compound, symmetry, theory, nearest neighbours (Ni–Pt) [Å], nearest neighbours (Pt–Zn) [Å]
Ni5Pt6Zn, "Cmmm, #65", r²SCAN, 2.60, 2.64